DFT results

Calculations on Fm-3m Rh2P(110) on Fd-3m La2Hf2O7(110) with r2SCAN+rVV10 with HSE06 band edges (remark: this method failed a lab check: a barrier's change between two metals on one substrate) yield an electron barrier of 2.62 eV and a hole barrier of 3.28 eV. With r2SCAN+rVV10 with HSE06 band edges, we obtain for P4₁2₁2 TeO₂(101) covered by I4/m Ti₄O₅(001) (remark: this method failed a lab check: a barrier's change between two metals on one substrate) an electron barrier of 1.31 eV and a hole barrier of 2.82 eV. Calculations on the Cu(111)/1L PtSe₂ junction with r2SCAN+rVV10 with HSE06 band edges (remark: this method failed a lab check: a barrier's change between two contacts, against spectra) yield an electron barrier of 0.908 eV and a hole barrier of 0.833 eV. With r2SCAN+rVV10, we obtain for the In(101)–Y₂Si₂O₇(111) (thortveitite structure) interface a spacing of 2.42 Å. Calculations on a P6₃/mmc V₂AlC(0001)/Fm3̄m Cu(111) junction with r2SCAN+rVV10 yield a work of separation of 4.24 J/m², a shortest distance across of 2.43 Å and a contact potential of -0.0599 eV. Calculations on a Fm3̄m Ag(100)/P4/nmm CaHCl(001) junction with r2SCAN+rVV10 yield a shortest distance across of 2.91 Å and an interface dipole of 0.579 eV. Calculations on monolayer Sb2Te3 on Pt(111) with r2SCAN+rVV10 with HSE06 band edges (remark: this method failed a lab check: a barrier's change between two contacts, against spectra) yield an electron barrier of 0.0172 eV and a hole barrier of 0.717 eV. Calculations on F4̄3m BP(110)/R3̄m KPrTe₂(101̄4) with r2SCAN+rVV10 with HSE06 band edges (remark: 4f levels left out) yield a valence offset (film less substrate) of -0.332 eV and a conduction offset (film less substrate) of 0.0170 eV. Calculations on a P6/mmm ThNi₂(101̄0)/Pm3̄m SrTiO₃(100) junction with r2SCAN+rVV10 yield a shortest distance across of 2.65 Å and an interface dipole of -0.833 eV. Calculations on a Fm3̄m PtSn₂(110)/Pnma LaScO₃(100) junction with r2SCAN+rVV10 (remark: this method failed a lab check: work of separation) yield a work of separation of 0.775 J/m². Calculations on a Pnma NiSi(111)/P2₁/c Mg₃P₂O₈(011) junction with r2SCAN+rVV10 yield a shortest distance across of 1.76 Å and an interface dipole of -0.219 eV. With r2SCAN+rVV10, we obtain for an Immm LiC(011)/Pm3̄m BaSnO₃(100) junction, fit 2 a work of separation of 1.55 J/m², a shortest distance across of 1.95 Å and an interface dipole of -0.475 eV.